When Pd2CdIn5 (Amm2) is calculated with PBEsol (remark: doubtful: the cell and its end members may not have kept one structure), the energy of mixing from PdIn3 and PdCd3 in the Cmcm structure is -4.556 meV/atom.